Relaxed structures from a DFT study of the reaction Si-H* + MgCp2 → Si-C5H5* + MgH(C5H5) (ligand's swap with surface hydrogen) on Si(100)-(2×1), with one H on each dimer atom

They can include metastable forms, forms that only their symmetry keeps from distorting, and reference structures, such as a clean host or a free molecule. Many lattices were held, and may come from another functional. Learned potentials proposed many of the starting structures, and made any amorphous part.

A slab (10 C, 34 H, 1 Mg and 56 Si atoms), relaxed in r2SCAN+rVV10 with the first 32 atoms held:
101
Lattice="10.8715 0 0 0 10.8715 0 0 0 30" pbc="T T F"
H 0.806 0.806 6.005
H 6.239 0.804 6
H 1.912 1.912 6.005
H 7.35 1.914 6
H 3.524 3.524 6.005
H 8.957 3.522 6
H 4.63 4.63 6.005
H 10.068 4.632 6
H 0.804 6.239 6
H 6.242 6.242 6.005
H 7.348 7.348 6.005
H 1.914 7.35 6
H 3.522 8.957 6
H 8.959 8.959 6.005
H 4.632 10.068 6
H 10.066 10.066 6.005
Si 0 0 6.928
Si 5.436 0 6.928
Si 2.718 2.718 6.928
Si 8.154 2.718 6.928
Si 0 5.436 6.928
Si 5.436 5.436 6.928
Si 2.718 8.154 6.928
Si 8.154 8.154 6.928
Si 4.077 1.359 8.287
Si 9.513 1.359 8.287
Si 1.359 4.077 8.287
Si 6.795 4.077 8.287
Si 4.077 6.795 8.287
Si 9.513 6.795 8.287
Si 1.359 9.513 8.287
Si 6.795 9.513 8.287
Si 8.131 0.024 9.642
Si 5.461 2.695 9.642
Si 10.847 2.74 9.642
Si 8.177 5.411 9.642
Si 2.695 5.46 9.641
Si 0.023 8.131 9.642
Si 5.412 8.176 9.642
Si 2.74 10.848 9.642
Si 1.358 1.359 10.915
Si 4.079 4.079 10.912
Si 6.794 6.793 10.914
Si 9.513 9.514 10.915
Si 6.799 1.362 11.083
Si 9.51 4.073 11.084
Si 1.359 6.796 11.081
Si 4.076 9.513 11.081
Si 0 0 12.234
Si 2.719 2.72 12.222
Si 5.438 5.434 12.231
Si 8.153 8.153 12.224
Si 5.438 0.003 12.477
Si 8.154 2.718 12.493
Si 10.869 5.434 12.477
Si 2.717 8.153 12.482
Si 9.593 1.279 13.734
Si 4.005 1.442 13.711
Si 1.438 4.002 13.712
Si 6.716 4.156 13.733
Si 4.153 6.718 13.719
Si 9.431 6.867 13.713
Si 6.871 9.436 13.714
Si 1.284 9.588 13.725
Si 2.226 0.507 14.932
Si 0.523 2.21 14.935
Si 4.921 3.227 14.943
Si 3.221 4.93 14.936
Si 7.642 5.952 14.942
Si 5.94 7.651 14.934
Si 10.365 8.648 14.933
Si 8.662 10.35 14.938
H 2.619 0.137 16.323
H 0.167 2.6 16.331
H 5.282 2.849 16.34
H 2.835 5.305 16.329
H 8.016 5.595 16.34
H 5.563 8.033 16.327
H 10.734 8.258 16.327
H 8.28 10.708 16.337
H 8.333 2.592 16.435
H 0.253 10.604 17.247
C 8.2 2.725 17.502
H 6.635 1.212 18.003
H 9.631 4.373 17.981
C 7.304 1.998 18.327
C 8.884 3.665 18.316
C 0.127 10.836 18.297
H 1.604 1.608 18.623
H 9.433 9.38 18.939
C 0.842 0.952 19.022
Mg 9.467 1.539 19.037
C 10.109 10.188 19.19
C 8.408 3.52 19.644
C 7.432 2.49 19.651
C 0.394 0.912 20.368
H 6.877 2.145 20.513
H 8.727 4.099 20.5
C 10.274 10.774 20.472
H 0.752 1.537 21.175
H 9.743 10.494 21.372

A slab (10 C, 34 H, 1 Mg and 56 Si atoms), relaxed in r2SCAN+rVV10 with the first 32 atoms held:
101
Lattice="10.8715 0 0 0 10.8715 0 0 0 30" pbc="T T F"
H 0.806 0.806 6.005
H 6.239 0.804 6
H 1.912 1.912 6.005
H 7.35 1.914 6
H 3.524 3.524 6.005
H 8.957 3.522 6
H 4.63 4.63 6.005
H 10.068 4.632 6
H 0.804 6.239 6
H 6.242 6.242 6.005
H 7.348 7.348 6.005
H 1.914 7.35 6
H 3.522 8.957 6
H 8.959 8.959 6.005
H 4.632 10.068 6
H 10.066 10.066 6.005
Si 0 0 6.928
Si 5.436 0 6.928
Si 2.718 2.718 6.928
Si 8.154 2.718 6.928
Si 0 5.436 6.928
Si 5.436 5.436 6.928
Si 2.718 8.154 6.928
Si 8.154 8.154 6.928
Si 4.077 1.359 8.287
Si 9.513 1.359 8.287
Si 1.359 4.077 8.287
Si 6.795 4.077 8.287
Si 4.077 6.795 8.287
Si 9.513 6.795 8.287
Si 1.359 9.513 8.287
Si 6.795 9.513 8.287
Si 8.13 0.023 9.643
Si 5.459 2.695 9.643
Si 10.849 2.741 9.642
Si 8.177 5.411 9.641
Si 2.695 5.459 9.643
Si 0.023 8.131 9.643
Si 5.412 8.178 9.641
Si 2.741 10.849 9.641
Si 1.361 1.361 10.915
Si 4.076 4.076 10.917
Si 6.795 6.794 10.911
Si 9.513 9.513 10.916
Si 6.795 1.36 11.083
Si 9.512 4.075 11.081
Si 1.36 6.796 11.083
Si 4.076 9.513 11.081
Si 0.002 0.002 12.229
Si 2.719 2.716 12.233
Si 5.436 5.439 12.227
Si 8.154 8.15 12.225
Si 5.433 0.002 12.482
Si 8.153 2.718 12.485
Si 0 5.433 12.479
Si 2.719 8.156 12.484
Si 9.592 1.282 13.724
Si 3.999 1.435 13.729
Si 1.435 4 13.721
Si 6.716 4.157 13.719
Si 4.155 6.719 13.721
Si 9.436 6.868 13.717
Si 6.869 9.432 13.713
Si 1.286 9.595 13.722
Si 0.51 2.212 14.944
Si 4.926 3.232 14.938
Si 3.223 4.932 14.938
Si 7.646 5.944 14.938
Si 5.944 7.648 14.939
Si 10.37 8.656 14.931
Si 8.664 10.353 14.923
Si 2.212 0.506 14.954
H 2.587 0.128 16.348
H 0.13 2.6 16.335
H 5.3 2.869 16.335
H 2.846 5.307 16.333
H 8.024 5.562 16.332
H 5.569 8.032 16.333
H 10.747 8.277 16.324
H 8.281 10.713 16.318
H 6.188 0.627 17.117
H 10.434 0.383 17.522
C 6.183 0.68 18.198
C 10.231 0.183 18.566
H 6.593 2.84 18.6
H 9.781 8.866 18.578
H 5.723 9.448 18.792
C 6.392 1.847 18.98
C 9.891 9.795 19.124
C 5.935 10.469 19.081
Mg 8.1 0.354 19.483
H 10.541 2.178 19.52
C 10.292 1.13 19.621
C 6.267 1.485 20.346
C 5.984 0.097 20.408
C 9.746 9.963 20.525
C 9.992 0.454 20.831
H 6.363 2.153 21.192
H 9.498 9.186 21.235
H 5.825 10.391 21.309
H 9.965 0.899 21.817

A slab (10 C, 34 H, 1 Mg and 56 Si atoms), relaxed in r2SCAN+rVV10 with the first 32 atoms held:
101
Lattice="10.8715 0 0 0 10.8715 0 0 0 30" pbc="T T F"
H 0.806 0.806 6.005
H 6.239 0.804 6
H 1.912 1.912 6.005
H 7.35 1.914 6
H 3.524 3.524 6.005
H 8.957 3.522 6
H 4.63 4.63 6.005
H 10.068 4.632 6
H 0.804 6.239 6
H 6.242 6.242 6.005
H 7.348 7.348 6.005
H 1.914 7.35 6
H 3.522 8.957 6
H 8.959 8.959 6.005
H 4.632 10.068 6
H 10.066 10.066 6.005
Si 0 0 6.928
Si 5.436 0 6.928
Si 2.718 2.718 6.928
Si 8.154 2.718 6.928
Si 0 5.436 6.928
Si 5.436 5.436 6.928
Si 2.718 8.154 6.928
Si 8.154 8.154 6.928
Si 4.077 1.359 8.287
Si 9.513 1.359 8.287
Si 1.359 4.077 8.287
Si 6.795 4.077 8.287
Si 4.077 6.795 8.287
Si 9.513 6.795 8.287
Si 1.359 9.513 8.287
Si 6.795 9.513 8.287
Si 8.125 0.023 9.639
Si 5.459 2.692 9.643
Si 10.85 2.742 9.639
Si 8.173 5.421 9.647
Si 2.697 5.454 9.64
Si 0.019 8.13 9.642
Si 5.415 8.177 9.643
Si 2.747 10.847 9.641
Si 1.37 1.366 10.907
Si 4.079 4.075 10.916
Si 6.798 6.81 10.93
Si 9.493 9.505 10.911
Si 6.788 1.35 11.086
Si 9.509 4.076 11.076
Si 1.361 6.79 11.074
Si 4.089 9.517 11.085
Si 2.735 2.709 12.238
Si 5.437 5.437 12.229
Si 10.868 10.87 12.188
Si 8.131 8.183 12.27
Si 8.148 2.716 12.473
Si 10.87 5.431 12.473
Si 2.73 8.145 12.463
Si 5.441 10.869 12.511
Si 9.592 1.273 13.684
Si 1.439 4 13.708
Si 6.715 4.147 13.719
Si 4.157 6.718 13.723
Si 9.431 6.859 13.712
Si 1.276 9.579 13.659
Si 4.01 1.425 13.75
Si 6.848 9.458 13.813
Si 2.19 0.479 14.887
Si 0.511 2.199 14.903
Si 4.919 3.235 14.945
Si 3.218 4.935 14.935
Si 7.646 5.932 14.938
Si 10.374 8.654 14.892
Si 5.937 7.629 14.974
Si 8.689 10.376 14.953
H 5.594 10.844 16.079
H 2.502 0.031 16.264
H 0.143 2.563 16.306
H 2.837 5.309 16.331
H 8.031 5.541 16.33
H 10.774 8.312 16.294
H 5.306 2.915 16.356
H 5.551 7.941 16.381
H 8.368 2.332 16.629
C 8.724 0.09 16.791
H 9.829 0.165 16.862
C 8.216 1.423 17.198
Mg 5.298 0.511 17.721
H 2.594 1.942 17.74
H 8.513 9 17.922
C 8.296 10.061 17.889
H 2.549 10.184 18.346
C 7.644 1.321 18.427
C 3.244 1.434 18.441
C 3.217 0.055 18.761
C 7.683 10.796 18.852
H 7.269 2.146 19.02
C 4.263 2.044 19.214
H 4.513 3.097 19.214
C 4.223 10.682 19.729
H 7.321 10.424 19.802
C 4.859 1.042 20.016
H 4.44 9.727 20.191
H 5.654 1.194 20.735

A slab (10 C, 34 H, 1 Mg and 56 Si atoms), relaxed in r2SCAN+rVV10 with the first 32 atoms held:
101
Lattice="10.8715 0 0 0 10.8715 0 0 0 30" pbc="T T F"
H 0.806 0.806 6.005
H 6.239 0.804 6
H 1.912 1.912 6.005
H 7.35 1.914 6
H 3.524 3.524 6.005
H 8.957 3.522 6
H 4.63 4.63 6.005
H 10.068 4.632 6
H 0.804 6.239 6
H 6.242 6.242 6.005
H 7.348 7.348 6.005
H 1.914 7.35 6
H 3.522 8.957 6
H 8.959 8.959 6.005
H 4.632 10.068 6
H 10.066 10.066 6.005
Si 0 0 6.928
Si 5.436 0 6.928
Si 2.718 2.718 6.928
Si 8.154 2.718 6.928
Si 0 5.436 6.928
Si 5.436 5.436 6.928
Si 2.718 8.154 6.928
Si 8.154 8.154 6.928
Si 4.077 1.359 8.287
Si 9.513 1.359 8.287
Si 1.359 4.077 8.287
Si 6.795 4.077 8.287
Si 4.077 6.795 8.287
Si 9.513 6.795 8.287
Si 1.359 9.513 8.287
Si 6.795 9.513 8.287
Si 8.129 0.024 9.642
Si 5.46 2.694 9.642
Si 10.848 2.741 9.642
Si 8.177 5.413 9.642
Si 2.695 5.458 9.642
Si 0.022 8.131 9.642
Si 5.413 8.177 9.642
Si 2.741 10.848 9.642
Si 1.359 1.359 10.914
Si 4.078 4.075 10.914
Si 6.795 6.795 10.915
Si 9.51 9.513 10.914
Si 6.795 1.359 11.084
Si 9.511 4.076 11.082
Si 1.359 6.795 11.08
Si 4.077 9.512 11.082
Si 10.87 0 12.226
Si 2.718 2.717 12.228
Si 5.437 5.433 12.227
Si 8.152 8.155 12.229
Si 5.436 0 12.483
Si 8.153 2.718 12.486
Si 0 5.436 12.479
Si 2.718 8.153 12.481
Si 9.592 1.283 13.722
Si 3.998 1.433 13.722
Si 1.436 4.001 13.716
Si 6.719 4.156 13.725
Si 4.154 6.716 13.716
Si 9.436 6.872 13.716
Si 6.869 9.435 13.724
Si 1.28 9.59 13.716
Si 2.206 0.505 14.938
Si 0.511 2.213 14.938
Si 4.923 3.228 14.934
Si 3.223 4.931 14.936
Si 7.649 5.948 14.938
Si 5.94 7.642 14.939
Si 10.366 8.659 14.936
Si 8.665 10.361 14.934
H 2.573 0.119 16.331
H 0.143 2.6 16.331
H 5.293 2.849 16.33
H 2.849 5.306 16.332
H 8.037 5.582 16.331
H 5.553 8.009 16.332
H 10.741 8.285 16.332
H 8.29 10.736 16.33
H 8.191 2.763 16.563
H 5.338 10.784 16.629
C 8.181 2.77 17.647
C 5.374 10.802 17.712
H 6.627 4.303 18.124
H 9.741 1.258 18.17
H 3.824 1.451 18.238
H 6.938 9.28 18.187
C 8.999 1.977 18.494
C 7.357 3.582 18.468
C 6.218 10.009 18.533
C 4.575 0.742 18.559
Mg 6.79 1.364 18.856
C 8.679 2.299 19.837
C 7.664 3.29 19.822
C 4.926 0.45 19.903
C 5.941 10.331 19.886
H 9.137 1.87 20.719
H 7.211 3.752 20.69
H 4.487 0.897 20.785
H 6.413 9.889 20.753

A slab (10 C, 34 H, 1 Mg and 56 Si atoms), relaxed in r2SCAN+rVV10 with the first 32 atoms held:
101
Lattice="10.8715 0 0 0 10.8715 0 0 0 30" pbc="T T F"
H 0.806 0.806 6.005
H 6.239 0.804 6
H 1.912 1.912 6.005
H 7.35 1.914 6
H 3.524 3.524 6.005
H 8.957 3.522 6
H 4.63 4.63 6.005
H 10.068 4.632 6
H 0.804 6.239 6
H 6.242 6.242 6.005
H 7.348 7.348 6.005
H 1.914 7.35 6
H 3.522 8.957 6
H 8.959 8.959 6.005
H 4.632 10.068 6
H 10.066 10.066 6.005
Si 0 0 6.928
Si 5.436 0 6.928
Si 2.718 2.718 6.928
Si 8.154 2.718 6.928
Si 0 5.436 6.928
Si 5.436 5.436 6.928
Si 2.718 8.154 6.928
Si 8.154 8.154 6.928
Si 4.077 1.359 8.287
Si 9.513 1.359 8.287
Si 1.359 4.077 8.287
Si 6.795 4.077 8.287
Si 4.077 6.795 8.287
Si 9.513 6.795 8.287
Si 1.359 9.513 8.287
Si 6.795 9.513 8.287
Si 8.131 0.024 9.642
Si 5.461 2.695 9.642
Si 10.848 2.74 9.642
Si 8.177 5.411 9.642
Si 2.695 5.459 9.641
Si 0.023 8.131 9.642
Si 5.412 8.176 9.641
Si 2.74 10.848 9.642
Si 1.357 1.357 10.916
Si 4.079 4.077 10.913
Si 6.793 6.792 10.913
Si 9.512 9.513 10.915
Si 6.798 1.361 11.083
Si 9.51 4.072 11.083
Si 1.359 6.795 11.081
Si 4.076 9.512 11.081
Si 2.718 2.719 12.222
Si 5.438 5.433 12.231
Si 8.152 8.151 12.223
Si 0 10.869 12.234
Si 5.438 0.001 12.477
Si 8.153 2.717 12.493
Si 10.869 5.433 12.477
Si 2.718 8.153 12.482
Si 9.592 1.278 13.733
Si 4.005 1.44 13.711
Si 1.437 4 13.713
Si 6.715 4.155 13.733
Si 4.153 6.717 13.719
Si 9.43 6.865 13.712
Si 6.87 9.433 13.713
Si 1.284 9.586 13.725
Si 2.225 0.505 14.931
Si 0.522 2.208 14.936
Si 4.92 3.227 14.943
Si 3.221 4.93 14.936
Si 7.642 5.95 14.943
Si 5.939 7.65 14.935
Si 10.364 8.645 14.932
Si 8.661 10.348 14.937
H 2.617 0.136 16.323
H 0.165 2.593 16.334
H 5.278 2.851 16.34
H 2.836 5.303 16.33
H 8.017 5.592 16.34
H 5.563 8.034 16.328
H 10.734 8.255 16.325
H 8.276 10.705 16.335
H 8.282 2.549 16.422
H 0.261 10.604 17.238
C 8.159 2.688 17.489
H 6.553 1.221 18.004
H 9.64 4.294 17.956
C 7.246 1.989 18.322
C 8.874 3.61 18.297
C 0.078 10.784 18.289
H 1.548 1.522 18.776
H 9.342 9.312 18.773
Mg 9.396 1.466 19.022
C 0.761 0.854 19.101
C 10.009 10.1 19.1
C 7.396 2.481 19.644
C 8.401 3.482 19.628
C 0.24 0.752 20.416
C 10.11 10.62 20.416
H 6.836 2.154 20.51
H 8.744 4.053 20.481
H 0.557 1.333 21.272
H 9.529 10.3 21.272

A slab (10 C, 34 H, 1 Mg and 56 Si atoms), relaxed in r2SCAN+rVV10 with the first 32 atoms held:
101
Lattice="10.8715 0 0 0 10.8715 0 0 0 30" pbc="T T F"
H 0.806 0.806 6.005
H 6.239 0.804 6
H 1.912 1.912 6.005
H 7.35 1.914 6
H 3.524 3.524 6.005
H 8.957 3.522 6
H 4.63 4.63 6.005
H 10.068 4.632 6
H 0.804 6.239 6
H 6.242 6.242 6.005
H 7.348 7.348 6.005
H 1.914 7.35 6
H 3.522 8.957 6
H 8.959 8.959 6.005
H 4.632 10.068 6
H 10.066 10.066 6.005
Si 0 0 6.928
Si 5.436 0 6.928
Si 2.718 2.718 6.928
Si 8.154 2.718 6.928
Si 0 5.436 6.928
Si 5.436 5.436 6.928
Si 2.718 8.154 6.928
Si 8.154 8.154 6.928
Si 4.077 1.359 8.287
Si 9.513 1.359 8.287
Si 1.359 4.077 8.287
Si 6.795 4.077 8.287
Si 4.077 6.795 8.287
Si 9.513 6.795 8.287
Si 1.359 9.513 8.287
Si 6.795 9.513 8.287
Si 8.131 0.024 9.642
Si 5.461 2.695 9.642
Si 10.847 2.74 9.642
Si 8.177 5.411 9.642
Si 2.695 5.46 9.641
Si 0.023 8.131 9.642
Si 5.412 8.177 9.642
Si 2.74 10.848 9.642
Si 1.358 1.358 10.916
Si 4.079 4.078 10.912
Si 6.794 6.793 10.913
Si 9.512 9.513 10.915
Si 6.799 1.361 11.083
Si 9.51 4.073 11.083
Si 1.359 6.795 11.081
Si 4.076 9.513 11.081
Si 0 -0.001 12.234
Si 2.719 2.72 12.223
Si 5.438 5.433 12.23
Si 8.152 8.152 12.224
Si 5.438 0.002 12.477
Si 8.154 2.718 12.494
Si 10.869 5.433 12.477
Si 2.717 8.153 12.482
Si 9.593 1.279 13.734
Si 4.005 1.441 13.711
Si 1.437 4.001 13.713
Si 6.716 4.156 13.733
Si 4.153 6.718 13.718
Si 9.43 6.866 13.713
Si 6.87 9.435 13.713
Si 1.283 9.587 13.724
Si 2.226 0.506 14.931
Si 0.524 2.209 14.936
Si 4.92 3.228 14.943
Si 3.221 4.931 14.935
Si 7.642 5.951 14.943
Si 5.94 7.651 14.935
Si 10.364 8.646 14.933
Si 8.662 10.349 14.937
H 2.616 0.135 16.324
H 0.169 2.595 16.333
H 5.28 2.851 16.339
H 2.835 5.308 16.327
H 8.016 5.594 16.341
H 5.562 8.034 16.328
H 10.734 8.255 16.325
H 8.278 10.706 16.335
H 8.335 2.572 16.408
H 0.249 10.6 17.239
C 8.194 2.711 17.473
H 6.589 1.235 17.963
H 9.658 4.326 17.964
C 7.272 2.008 18.291
C 8.892 3.636 18.292
C 0.079 10.793 18.29
H 1.568 1.522 18.745
H 9.331 9.344 18.804
Mg 9.415 1.497 19.022
C 0.777 0.866 19.085
C 10.009 10.128 19.117
C 7.399 2.499 19.616
C 8.399 3.506 19.616
C 0.267 0.784 20.407
C 10.125 10.662 20.426
H 6.828 2.17 20.473
H 8.724 4.08 20.474
H 0.599 1.37 21.253
H 9.55 10.358 21.29

A slab (10 C, 34 H, 1 Mg and 56 Si atoms), relaxed in r2SCAN+rVV10 with the first 32 atoms held:
101
Lattice="10.8715 0 0 0 10.8715 0 0 0 30" pbc="T T F"
H 0.806 0.806 6.006
H 6.239 0.804 6
H 1.912 1.912 6.006
H 7.35 1.914 6
H 3.524 3.524 6.006
H 8.957 3.522 6
H 4.63 4.63 6.006
H 10.068 4.632 6
H 0.804 6.239 6
H 6.242 6.242 6.006
H 7.348 7.348 6.006
H 1.914 7.35 6
H 3.522 8.957 6
H 8.959 8.959 6.006
H 4.632 10.068 6
H 10.066 10.066 6.006
Si 0 0 6.928
Si 5.436 0 6.928
Si 2.718 2.718 6.928
Si 8.154 2.718 6.928
Si 0 5.436 6.928
Si 5.436 5.436 6.928
Si 2.718 8.154 6.928
Si 8.154 8.154 6.928
Si 4.077 1.359 8.287
Si 9.513 1.359 8.287
Si 1.359 4.077 8.287
Si 6.795 4.077 8.287
Si 4.077 6.795 8.287
Si 9.513 6.795 8.287
Si 1.359 9.513 8.287
Si 6.795 9.513 8.287
Si 8.13 0.024 9.642
Si 5.46 2.694 9.642
Si 10.849 2.741 9.643
Si 8.178 5.412 9.642
Si 2.696 5.458 9.642
Si 0.023 8.131 9.642
Si 5.413 8.177 9.642
Si 2.741 10.848 9.643
Si 1.36 1.359 10.916
Si 4.078 4.074 10.915
Si 6.796 6.794 10.915
Si 9.511 9.513 10.914
Si 6.796 1.359 11.084
Si 9.512 4.075 11.083
Si 1.36 6.795 11.081
Si 4.077 9.512 11.083
Si -0.001 0 12.228
Si 2.72 2.717 12.23
Si 5.438 5.433 12.228
Si 8.153 8.154 12.229
Si 5.436 0 12.484
Si 8.155 2.717 12.487
Si 0.001 5.435 12.48
Si 2.718 8.153 12.482
Si 9.593 1.283 13.725
Si 4 1.434 13.725
Si 1.437 4.001 13.718
Si 6.72 4.155 13.725
Si 4.155 6.716 13.717
Si 9.436 6.871 13.717
Si 6.87 9.434 13.724
Si 1.281 9.59 13.718
Si 2.207 0.504 14.94
Si 0.512 2.213 14.939
Si 4.926 3.229 14.937
Si 3.224 4.931 14.938
Si 7.649 5.947 14.939
Si 5.941 7.642 14.94
Si 10.367 8.659 14.937
Si 8.664 10.36 14.935
H 2.573 0.118 16.333
H 0.145 2.6 16.332
H 5.301 2.856 16.333
H 2.85 5.307 16.333
H 8.035 5.579 16.332
H 5.554 8.009 16.332
H 10.741 8.285 16.333
H 8.287 10.733 16.331
H 8.219 2.786 16.594
H 5.349 10.794 16.617
C 8.22 2.76 17.677
C 5.373 10.817 17.701
H 9.748 1.196 18.139
H 3.849 1.5 18.201
H 6.709 4.315 18.218
H 6.902 9.266 18.2
C 4.582 0.777 18.535
C 9.027 1.922 18.491
C 7.424 3.566 18.533
C 6.191 10.011 18.534
Mg 6.808 1.353 18.858
C 8.729 2.211 19.847
C 4.912 0.486 19.883
C 7.739 3.226 19.873
C 5.906 10.345 19.883
H 9.186 1.745 20.71
H 4.473 0.946 20.758
H 7.306 3.671 20.76
H 6.361 9.898 20.757

A slab (5 C, 28 H and 56 Si atoms), relaxed in r2SCAN+rVV10 with the first 32 atoms held:
89
Lattice="10.8715 0 0 0 10.8715 0 0 0 30" pbc="T T F"
H 0.806 0.806 6.005
H 6.239 0.804 6
H 1.912 1.912 6.005
H 7.35 1.914 6
H 3.524 3.524 6.005
H 8.957 3.522 6
H 4.63 4.63 6.005
H 10.068 4.632 6
H 0.804 6.239 6
H 6.242 6.242 6.005
H 7.348 7.348 6.005
H 1.914 7.35 6
H 3.522 8.957 6
H 8.959 8.959 6.005
H 4.632 10.068 6
H 10.066 10.066 6.005
Si 0 0 6.928
Si 5.436 0 6.928
Si 2.718 2.718 6.928
Si 8.154 2.718 6.928
Si 0 5.436 6.928
Si 5.436 5.436 6.928
Si 2.718 8.154 6.928
Si 8.154 8.154 6.928
Si 4.077 1.359 8.287
Si 9.513 1.359 8.287
Si 1.359 4.077 8.287
Si 6.795 4.077 8.287
Si 4.077 6.795 8.287
Si 9.513 6.795 8.287
Si 1.359 9.513 8.287
Si 6.795 9.513 8.287
Si 8.131 0.023 9.644
Si 5.465 2.688 9.637
Si 10.848 2.741 9.642
Si 8.177 5.413 9.643
Si 2.693 5.46 9.64
Si 0.018 8.136 9.642
Si 5.414 8.177 9.642
Si 2.74 10.848 9.644
Si 1.353 1.355 10.917
Si 4.081 4.07 10.898
Si 6.799 6.8 10.917
Si 9.508 9.515 10.924
Si 6.797 1.357 11.086
Si 9.51 4.073 11.083
Si 1.354 6.8 11.075
Si 4.081 9.514 11.083
Si 10.864 0.002 12.244
Si 2.729 2.713 12.212
Si 5.438 5.425 12.21
Si 8.151 8.159 12.246
Si 8.156 2.712 12.491
Si 10.866 5.442 12.473
Si 2.712 8.159 12.473
Si 5.443 10.869 12.49
Si 4 1.434 13.718
Si 1.447 4.006 13.685
Si 6.717 4.155 13.716
Si 4.146 6.706 13.684
Si 9.438 6.873 13.73
Si 1.279 9.587 13.726
Si 9.58 1.276 13.753
Si 6.878 9.445 13.752
Si 2.209 0.51 14.938
Si 0.526 2.233 14.912
Si 4.925 3.229 14.93
Si 3.223 4.931 14.92
Si 7.639 5.945 14.939
Si 5.918 7.629 14.91
Si 10.382 8.644 14.96
Si 8.679 10.345 15.006
H 2.581 0.145 16.337
H 0.205 2.694 16.293
H 5.302 2.853 16.327
H 2.839 5.316 16.311
H 8.001 5.572 16.339
H 5.455 7.953 16.291
H 10.803 8.229 16.327
H 7.425 0.684 16.764
C 8.211 10.795 16.834
H 10.002 1.245 17.295
H 6.952 8.958 17.288
C 9.477 0.322 17.492
C 7.854 9.516 17.49
C 8.85 9.172 18.348
C 9.854 10.208 18.349
H 8.896 8.262 18.934
H 10.763 10.194 18.938

A slab (5 C, 28 H and 56 Si atoms), relaxed in r2SCAN+rVV10 with the first 32 atoms held:
89
Lattice="10.8715 0 0 0 10.8715 0 0 0 30" pbc="T T F"
H 0.806 0.806 6.005
H 6.239 0.804 6
H 1.912 1.912 6.005
H 7.35 1.914 6
H 3.524 3.524 6.005
H 8.957 3.522 6
H 4.63 4.63 6.005
H 10.068 4.632 6
H 0.804 6.239 6
H 6.242 6.242 6.005
H 7.348 7.348 6.005
H 1.914 7.35 6
H 3.522 8.957 6
H 8.959 8.959 6.005
H 4.632 10.068 6
H 10.066 10.066 6.005
Si 0 0 6.928
Si 5.436 0 6.928
Si 2.718 2.718 6.928
Si 8.154 2.718 6.928
Si 0 5.436 6.928
Si 5.436 5.436 6.928
Si 2.718 8.154 6.928
Si 8.154 8.154 6.928
Si 4.077 1.359 8.287
Si 9.513 1.359 8.287
Si 1.359 4.077 8.287
Si 6.795 4.077 8.287
Si 4.077 6.795 8.287
Si 9.513 6.795 8.287
Si 1.359 9.513 8.287
Si 6.795 9.513 8.287
Si 8.131 0.023 9.644
Si 5.465 2.689 9.637
Si 10.848 2.741 9.642
Si 8.177 5.413 9.643
Si 2.693 5.46 9.64
Si 0.018 8.136 9.642
Si 5.414 8.177 9.642
Si 2.74 10.848 9.644
Si 1.352 1.355 10.918
Si 4.082 4.071 10.897
Si 6.799 6.8 10.917
Si 9.509 9.515 10.924
Si 6.798 1.358 11.086
Si 9.51 4.073 11.084
Si 1.354 6.8 11.075
Si 4.08 9.514 11.082
Si 10.863 0.003 12.246
Si 2.729 2.713 12.211
Si 5.439 5.426 12.211
Si 8.153 8.157 12.245
Si 8.156 2.712 12.492
Si 10.866 5.441 12.474
Si 2.711 8.159 12.473
Si 5.443 10.869 12.488
Si 4.001 1.435 13.716
Si 1.447 4.005 13.684
Si 6.717 4.156 13.716
Si 4.145 6.707 13.684
Si 9.439 6.873 13.732
Si 6.878 9.443 13.748
Si 1.28 9.588 13.727
Si 9.578 1.276 13.758
Si 2.211 0.511 14.938
Si 0.527 2.232 14.914
Si 4.925 3.229 14.929
Si 3.222 4.931 14.919
Si 7.638 5.946 14.94
Si 5.917 7.63 14.909
Si 10.384 8.646 14.962
Si 8.675 10.342 15.006
H 2.585 0.147 16.337
H 0.212 2.695 16.296
H 5.298 2.856 16.327
H 2.839 5.315 16.31
H 7.997 5.571 16.34
H 5.456 7.96 16.289
H 10.804 8.234 16.33
H 7.371 0.628 16.76
C 8.189 10.774 16.833
H 9.917 1.305 17.288
H 7.011 8.884 17.299
C 9.432 0.362 17.495
C 7.885 9.486 17.501
C 8.888 9.198 18.373
C 9.844 10.278 18.368
H 8.967 8.298 18.972
H 10.747 10.313 18.966
